First-principles data

Crystal & System & Functional & Remark & Result \\
\hline
hexagonal cadmium sulfide (10-10) covered by chalcopyrite magnesium germanium arsenide (110) & - & r2SCAN+rVV10 & - & ideal work of separation 0.71 J/m2; shortest interatomic distance across the interface 2.29 Å; interfacial dipole energy -0.19 eV \\
Cc Cu2SiS3(010) on Pm-3m CsBr(110) & - & r2SCAN+rVV10 with HSE06 band edges & - & VBM of the film relative to the substrate 1.69 eV; CBM of the film relative to the substrate -1.37 eV \\
hexagonal tungsten carbide (10-10) covered by tetragonal magnesium fluoride (100) & - & r2SCAN+rVV10 & this method missed its lab check & bulk static ε$_{zz}$ of the film material (z along the film normal) 5.29; surface-normal component of the film material's bulk electronic dielectric tensor 1.96 \\
yttrium(0001)–single-layer molybdenum disulfide interface & - & r2SCAN+rVV10 & - & unrelaxed separation energy per unit area 1.954 J/m2; interlayer distance 2.296 Å; contact work function 3.345 eV; vacuum level change (sheet-covered minus bare surface) 1.383 eV \\
1T-TaS$_2$–single-layer platinum ditelluride interface & - & r2SCAN+rVV10 with HSE06 band edges & this method failed a lab check: a barrier's change between two contacts, against spectra & n-type barrier height 0.851 eV; p-type barrier height -0.20 eV \\
tetragonal zinc tin arsenide (100) covered by tetragonal TiAlN$_2$(001) [rock salt (100)] & - & r2SCAN+rVV10 & this method failed a lab check: work of separation & ideal work of separation 1.63 J/m2 \\
K$_x$Na$_{1-x}$NbO$_3$ (x = 0.5)/lanthanum gallate heterojunction, pseudomorphic on GdScO$_3$(001) & - & a dielectric-dependent hybrid+SOC & this method failed a lab check: barrier for electrons & CBM of the second layer relative to the first layer 2.438 eV \\
aluminum(111) on an YLF(112) (scheelite type) substrate & - & r2SCAN+rVV10 & - & interfacial distance 2.20 Å \\
P63/mmc Hf(0001) on Fm-3m Li2Te(111) & - & r2SCAN+rVV10 & this method failed a lab check: work of separation & ideal work of separation 0.89 J/m2 \\
indium monoselenide (0001) (P6$_3$/mmc)/tetragonal lithium hydroxide (001) junction & - & r2SCAN+rVV10 with HSE06 band edges & - & VBM of the film relative to the substrate 0.61 eV; CBM of the film relative to the substrate -4.46 eV \\
fcc gold(100) covered by orthorhombic calcium zirconate (010) & - & r2SCAN+rVV10 & an idealized interface; this method failed its lab check & inverse interface capacitance (electronic response only) -0.7 m²/F; frozen-ion interfacial contribution to the equivalent oxide thickness -0.2 Å \\
Zr3In on 3C-SiC(001) & - & DFT-r2SCAN & - & specific interfacial energy 0.64 J/m2 \\
α-W(111) covered by cubic barium fluoride (111) & - & r2SCAN+rVV10 & an idealized interface; this method failed its lab check & inverse interface capacitance (electronic response only) -1.8 m²/F; frozen-ion interfacial contribution to the equivalent oxide thickness -0.6 Å \\
Cl as an interstitial at the interface of C54-TiSi2(010) on Si(001) & 1.35×10¹⁴ per cm² & DFT-HSE06 & another sort of site lies lower; the contact is strongly strained; this method puts another site lower; a lone dopant may differ; an idealized interface; the same calculation in r2SCAN failed its lab check & energy change on moving from the main interface site to an interstitial site in the bulk of silicon 2.10 eV; energy difference, interfacial interstitial minus principal interface site -0.07 eV; relative energy when substituting for Si in the first Si atomic layer (main interface site = 0) -0.58 eV; energy of the impurity on an interstitial site within the C54-phase TiSi$_2$ interior, measured from the main interface site 3.37 eV \\
R3c LiNbO3(11-20) on Fm-3m Ni(100) & - & r2SCAN+rVV10 & an idealized interface; this method failed its lab check & inverse interface capacitance (electronic response only) -1.6 m²/F; frozen-ion interfacial contribution to the equivalent oxide thickness -0.6 Å \\
hexagonal tungsten disulfide (0001) covered by cubic strontium fluoride (111) & - & r2SCAN+rVV10 & - & ideal work of separation 0.27 J/m2; shortest interatomic distance across the interface 2.94 Å; interfacial dipole energy 0.19 eV \\